Crystal, Case, Method, Remark, Eb = E_slab + E_atom − E_slab+atom [eV]
a single Sb adatom on monolayer 1T-HfS2, unreacted with the surface, r2SCAN+rVV10, this method missed its lab check, 0.48
single Co adatom on bare hexagonal La2O3(0001), no chemical reaction with the support, PBEsol, the same calculation in r2SCAN+rVV10 missed its lab check, 1.73
"Mn/MgO(100) (single adatom, bare surface)", no chemical reaction with the support, rev-vdW-DF2, the same calculation in r2SCAN+rVV10 missed its lab check, 0.86
a single In adatom on Ir(111), unreacted with the surface, RPBE, the same calculation in r2SCAN+rVV10 missed its lab check, 2.82
a single Mn adatom on bare wurtzite ZnO(10-10), unreacted with the surface, rev-vdW-DF2, the same calculation in r2SCAN+rVV10 missed its lab check; the intact adatom is only metastable, 2.40